First-principles data

Within HSE, Sc_Hf-Nb_Hf in monoclinic HfO2 (in its lowest form at each charge) (remark: not checked against measurements) is found to have a relaxation volume (charge +1, Fermi level at the valence band top) of -2.8 Å³ and a relaxation volume (charge +1, Fermi level at the conduction band bottom) of -2.7 Å³. The band of the Si-O stretch of OH bonded to Si (mixed with the bend of OH bonded to Si; motion of the slab's own bonds; 5 modes per cell) at the reacting site before the step O-H* + Hf(NEtMe)4 → O-Hf(NEtMe)3* + HNEtMe on low-cristobalite SiO2(101) (single-silanol coverage: 4.9 nm⁻²) (1.6 nm² cell) was studied in rev-vdW-DF2, where its mean length of the stretching bonds equals 1.644 Å. Within r2SCAN on r2SCAN+rVV10 geometries, a C atom (bonded to H, O and 2 C) of intact adsorbed AlMe2(OiPr) on clean GaAs(110) slab (coverage 0.74 per nm²) is found to have a Bader charge of C (ground state) of 0.44 e, a Bader charge of C (with the core hole, counting its charge) of -0.62 e and an adsorbate's gain of Bader electrons with the core hole (which overstates the charge transfer) of 0.19. Within GGA-PBEsol, IrO2 in P42/mnm, #136 (rutile-type structure, in shear on (110) along [001], other stresses relaxed) (remark: not checked against measurements; in r2SCAN an instability sets in before the peak) is found to have an engineering shear strain at the peak stress of 31.5 %. Within r2SCAN+rVV10//rev-vdW-DF2, Al(N(CH3)2)Cp adsorbed on Al/Ru-terminated RuAl(110) (remark: the same calculation in rev-vdW-DF2 missed its lab check; an adsorbate's ring lies on the surface, and has nearly left its metal; some starts fell apart, so it may be short-lived; the slab's lower magnetic state isn't used) is found to have a formation energy (against Al(s), CH4(g), NH3(g) and H2(g)) of 5.17 eV. Within r²SCAN, an H atom (neighbours Ga at 1.59 Å (which has 3 O), Zn at 1.92 Å (4 O); nearest O at 2.52 and 2.72 Å) at an O vacancy holding two H (charge +2; as one H on metal and a hydroxyl; the missing O was bonded to 2 Ga and 1 Zn; nearest metals Ga at 1.7 Å, Zn at 2.0 Å, Ga at 2.5 Å, Zn at 2.9 Å and Ga at 3.1 Å) in amorphous gallium-zinc oxide (2:1 Ga:Zn) (remark: such values missed their lab check, which had only other elements; a learned potential made the glass; includes a lasting rearrangement of the glass) is found to have a quadrupole coupling C_Q of ²H of 0.073 MHz and a field-gradient asymmetry η of 0.27. Within r²SCAN, Al_C in 4H-SiC (4H polytype, charge -1, on the C site with 4 Si at 1.89 Å, atom: Al with 4 Si at 2.17 to 2.18 Å, part of the defect) (remark: metastable, as the same atoms form a lower defect) is found to have a Bader charge of Al (ground state) of 1.90 e. Within TASK on r2SCAN geometries, InAlP2 (P-4m2) at a substitutional Mg doping level of 1.4×10²¹/cm³ (12.5% of Al positions) (ordered alloy, periodic array of neutral dopants, at the undoped r2SCAN lattice, no spin-orbit coupling) (remark: the same calculation in HSE06 missed its lab check; the band edge that is followed isn't the host's outermost in this method) is found to have a calculated change in the band gap (undoped host with as many holes in jellium) of 0.064 eV. the aqueous conversion of [Pb(C2H4NO2)(OH)(H2O)] (distorted seesaw, singlet, ligand bound by 1 amine N and 1 carboxyl O) to [Pb(C2H4NO2)(OH)(H2O)2] (seesaw, singlet, ligand bound by 1 carboxyl O) (balanced by liquid water; ligand, in any protonation state: glycinate) was studied in LC-ωPBE-D3(BJ)/SMD//B3LYP-D4 with no outer waters (remark: not checked against measurements), where its standard Gibbs energy change at 25 °C equals 37.5 kJ/mol. A surface O atom (bonded to Zn, and to Ti of the adsorbate; 0.6 Å above the adsorbate-free surface's top heavy atom) beside the adsorbed product of the step O-H* + Ti(OiPr)4 → O-Ti(OiPr)3* + iPrOH on (0001)-oriented wurtzite-phase ZnO, surface-hydroxylated to 5.6 bridging OH groups/nm² (coverage 0.92 per nm²) was studied in r2SCAN ΔSCF on r2SCAN+rVV10 geometries (remark: its lab check passed, but had no case like this; the slab has an unscreened polarization field; the slab's own field lowers the top's lines by roughly 0.2 eV against the substrate's; the product may have lower forms), where its core-level O 1s binding energy (from the vacuum level of the adsorbate-free surface, calibrated to one measured line) equals 532.65 eV, its core-level O 1s binding-energy shift (relative to the substrate's own line) equals -0.62 eV and its initial-state part of the O 1s shift (relative to the substrate's own line) equals -0.72 eV. Within HSE, a Ge dangling bond backed by two Ge atoms and one Si atom near the interface of SiO2 on Si0.25Ge0.75(001) at its own lattice constant (0.5 Å into the Si0.25Ge0.75 from interface 2, total charge +1, reaction: Ge-H → bare Ge + H in a nearby bond) (remark: one path at one site in one model; the products have a lower arrangement; this method missed its lab check) is found to have a reverse barrier of 0.68 eV. Within rev-vdW-DF2//r2SCAN+rVV10, the etch step H(g) → H (on the site's own Si), with the surface's Si-Si (the named bond) parted (the first reaction of H• near the Si-Si back bond of (*Si)2SiCl2; once the site has reacted with 1 Cl2) on Si(111), with one Cl on each top Si atom (1.15 nm² cell) (remark: r2SCAN+rVV10 missed its lab check on barriers; an adsorbed atom starts beneath the surface; another bond may react more easily; includes the strain of a crowded layer; semilocal DFT tends to lower or remove radicals' barriers) is found to have a reverse barrier of 2.40 eV.